DFT results

Ba4Sr3Ca2 (C2/m)
functional: vdW-DF3-opt2
mean density of states in a window of roughly ±0.2 eV centred on EF: 1.447 states/eV per atom

Au (R-3m), (0001) surface, 7.1 Å film
functional: DFT (r2SCAN)
mean density of states in a window of roughly ±0.2 eV centred on EF: 0.298 states/eV per atom

Co2 Fe7 (P-3m1)
functional: HSE03
mean density of states in a window of roughly ±0.2 eV centred on EF: 0.418 states/eV per atom
spin polarization ratio near the Fermi energy: -57.59 %
maximum local spin moment: 3.023 μ_B

Cu1 Ga1 Si2 Sr1 (I-4m2)
functional: hybrid DFT (HSE06)
mean density of states in a window of roughly ±0.2 eV centred on EF: 0.146 states/eV per atom

Rh2 Si1 Ti1 (I4/mmm), (1 0 0) facet, 5.9-Å-thick slab
functional: hybrid DFT (HSE06)
mean density of states in a window of roughly ±0.2 eV centred on EF: 0.326 states/eV per atom

Hf6 In2 N1 (P-3m1), (10-10) facet, 10.8-Å-thick slab
functional: rev-vdW-DF2
mean density of states in a window of roughly ±0.2 eV centred on EF: 1.040 states/eV per atom

Nb1 Sb1 Ti1 (I4mm)
functional: DFT-LDA
mean density of states in a window of roughly ±0.2 eV centred on EF: 0.646 states/eV per atom
average electron speed at the Fermi level: 3.542 10⁵ m/s

CaY2Te3 (P-3m1), (11-20) surface, 6.5 Å film
functional: hybrid DFT (HSE06)
mean density of states in a window of roughly ±0.2 eV centred on EF: 0.369 states/eV per atom

Au1 Ga1 Zr4 (P4/mcc), (1 0 1) facet, 8.4-Å-thick slab
functional: hybrid DFT (HSE06)
mean density of states in a window of roughly ±0.2 eV centred on EF: 0.726 states/eV per atom

Ag8 Y3 (C2/m), (1 1 0) facet, 7.6-Å-thick slab
functional: DFT (r2SCAN)
remark: doubtful: the cells may differ in a second way, such as a distortion that only some of them made, so their differences needn't come from the stated change
mean density of states in a window of roughly ±0.2 eV centred on EF: 0.589 states/eV per atom

NiCu2Al2 (Cm), (010) surface, 5.3 Å film
functional: optB86b-vdW
remark: doubtful
mean density of states in a window of roughly ±0.2 eV centred on EF: 0.383 states/eV per atom

In1 Ti3 (I4/mmm), (1 0 0) facet, 8.0-Å-thick slab
functional: vdW-DF3-opt2
mean density of states in a window of roughly ±0.2 eV centred on EF: 1.285 states/eV per atom

La7 Sr1 (Immm)
functional: r2SCAN+SOC
mean density of states in a window of roughly ±0.2 eV centred on EF: 1.546 states/eV per atom

C1 Mo2 N3 Nb2 (P2/m), (1 1 0) facet, 5.1-Å-thick slab
functional: DFT (PBEsol)
mean density of states in a window of roughly ±0.2 eV centred on EF: 0.693 states/eV per atom

C1 Y2 (Fd-3m), (0 0 1) facet, 10.2-Å-thick slab
functional: r2SCAN+SOC
mean density of states in a window of roughly ±0.2 eV centred on EF: 0.588 states/eV per atom

Cd2 Th1 (P6/mmm), (11-20) facet, 7.5-Å-thick slab
functional: BEEF-vdW
remark: doubtful
mean density of states in a window of roughly ±0.2 eV centred on EF: 1.182 states/eV per atom